Computed values

When Bi incorporated on the Sn sublattice (Bi_Sn) in rhombohedral SnHfCd2O6 in R3 (substitution level 1/4) is calculated with r²SCAN+rVV10, the max. atomic spin moment m_s is 0.148 Bohr magnetons.

When sigma-Ni2P2O7 in P21/c is calculated with r2SCAN meta-GGA (remark: not the ground state), the max. atomic spin moment m_s is 1.730 Bohr magnetons.

We ran GGA-PBEsol on a neutral Cl vacancy (V_Cl) in monoclinic InSrClBr2 in P21/m (30 atoms/cell) (remark: doubtful: a label or description may not fit the structure that was computed) and found that its max. atomic spin moment m_s is 0.164 Bohr magnetons.

When tetragonal MnMgTe2 in P-4m2 is calculated with SCAN+rVV10 (remark: not the ground state), the max. atomic spin moment m_s is 4.424 Bohr magnetons.

We ran HSE06 hybrid DFT on tetragonal ZnPt4Fe in P4/mmm (remark: doubtful: the cells may be in different spin or electronic states, so their differences needn't come from the stated change) and found that its max. atomic spin moment m_s is 3.669 Bohr magnetons.

We ran PBEsol+SOC on a (10-10)-oriented trigonal rubidium iron molybdate surface in P-3 (thickness t = 4.9 Å) (remark: not the ground state) and found that its max. atomic spin moment m_s is 2.540 Bohr magnetons and its maximum absolute local orbital moment is 0.017 Bohr magnetons.

When ScGa2CrO6 in R3 is calculated with AK13, the max. atomic spin moment m_s is 2.942 Bohr magnetons.

We ran GAM on the (001) surface of Ni2PtF8 in C2/m (4.2 Å film) (remark: not the ground state) and found that its max. atomic spin moment m_s is 1.610 Bohr magnetons.

We ran r2SCAN meta-GGA on cubic Gd2CaO4 in Fd-3m and found that its max. atomic spin moment m_s is 6.748 Bohr magnetons.

When melilite-type CuSr2Si2O7 is calculated with AM05+U, the max. atomic spin moment m_s is 0.728 Bohr magnetons.

We ran r2SCAN meta-GGA on a neutral In vacancy (V_In) in cubic InNaCs2H6 in Fm-3m (40 atoms/cell) and found that its max. atomic spin moment m_s is 0.100 Bohr magnetons.

When triclinic TiFe3Bi3PbO12 in P1 is calculated with vdW-DF-cx (remark: not the ground state), the max. atomic spin moment m_s is 3.974 Bohr magnetons.

We ran HSE06 hybrid DFT on rhombohedral Mn3VTe8 in R-3m and found that its max. atomic spin moment m_s is 3.913 Bohr magnetons.

We ran GGA-PBEsol on a (001)-oriented monoclinic AgCr2S4 surface in C2/m (thickness t = 5.3 Å) (remark: doubtful) and found that its max. atomic spin moment m_s is 0.226 Bohr magnetons.

We ran HSEsol on a (10-10)-oriented trigonal La2GdO3 surface in P-3m1 (thickness t = 12.2 Å) (remark: doubtful: the result may have an error that comes from the set-up or the analysis) and found that its max. atomic spin moment m_s is 6.992 Bohr magnetons.

We ran WC on a neutral Si vacancy (V_Si) (site 8 of 11) in monoclinic SnSi11 in Pm (24 atoms/cell) and found that its max. atomic spin moment m_s is 0.017 Bohr magnetons.

When a neutral Si vacancy (V_Si) in tetragonal AlBaSiF in P4/nmm (32 atoms/cell) is calculated with vdW-DF2, the max. atomic spin moment m_s is 0.000 Bohr magnetons.

When a (11-20)-oriented trigonal FeBaO6I surface in P312 (thickness t = 7.9 Å) is calculated with r2SCAN meta-GGA (remark: not the ground state), the max. atomic spin moment m_s is 2.883 Bohr magnetons.

When trigonal Pt2MnO6 in P-31m is calculated with HSE06 hybrid DFT, the max. atomic spin moment m_s is 2.772 Bohr magnetons.

When the (010) surface of NiV2O6 in Amm2 (10.7 Å film) is calculated with PBEsol+U, the max. atomic spin moment m_s is 1.701 Bohr magnetons.

We ran r2SCAN meta-GGA on orthorhombic VBa2O4 in Fmmm and found that its max. atomic spin moment m_s is 0.975 Bohr magnetons.

We ran MS0 on a (010)-oriented orthorhombic CrIn2TeO8 surface in Cmmm (thickness t = 6.9 Å) and found that its max. atomic spin moment m_s is 1.931 Bohr magnetons.

When InNiO3 in R3c is calculated with r2SCAN meta-GGA, the max. atomic spin moment m_s is 0.997 Bohr magnetons.

When a (110)-oriented tetragonal Ga4Co5Mg surface in P4/mmm (thickness t = 8.1 Å) is calculated with HISS (remark: doubtful), the max. atomic spin moment m_s is 1.862 Bohr magnetons.

We ran vdW-DF-C09 on N incorporated on the O sublattice (N_O) (6-fold site) in monoclinic lanthana in C2/m ((11-20)-oriented, in-plane biaxial strain of -1%, 1 of 18 sites doped) and found that its max. atomic spin moment m_s is 0.696 Bohr magnetons.

We ran vdW-DF2 on KCrS2O8 in P-3 and found that its max. atomic spin moment m_s is 2.694 Bohr magnetons.

When the (11-20) surface of SrNi2F6 in P-31m (5.2 Å film) is calculated with r2SCAN meta-GGA, the max. atomic spin moment m_s is 1.705 Bohr magnetons.

When a (11-20)-oriented trigonal TlRuTeO6 surface in P312 (thickness t = 5.3 Å) is calculated with HSE06 hybrid DFT, the max. atomic spin moment m_s is 0.643 Bohr magnetons.

We ran GGA-PBEsol on orthorhombic VCa2O3 in Immm and found that its max. atomic spin moment m_s is 2.103 Bohr magnetons.

When tetragonal CoRuZrSc in P4mm is calculated with HSE06 hybrid DFT (remark: doubtful), the max. atomic spin moment m_s is 1.466 Bohr magnetons.

When a neutral F vacancy in MnS2O6F2 in P-3 (33-atom cell) is calculated with r2SCAN meta-GGA (remark: doubtful: the result may have an error that comes from the set-up or the analysis), the max. atomic spin moment m_s is 4.233 Bohr magnetons.

When Nb substituting for Ga in delafossite CuGaO2 in R-3m (14.3% Nb) is calculated with GGA-PBEsol (remark: doubtful: differences from other cells or methods may come from unequal k-meshes, smearings or other settings), the max. atomic spin moment m_s is 0.905 Bohr magnetons.